Computed values

crystal  space group  system  method  computed smallest valence-to-conduction band gap at the same k-point [eV]
C8H18N2Se4  C2/m  lattice parameters set to C8H18N2S4 values  HSE12s  2.443
ScAl3N4  P-43m  -  SCAN  4.166